Calculated properties

With r2SCAN+rVV10, we obtain for a film of AlGaAs2(001) (P-4m2) [zincblende (100)] on LiH(100) (Fm-3m) a work of separation of 0.576 J/m², a shortest distance across of 1.80 Å and an interface dipole of 1.49 eV.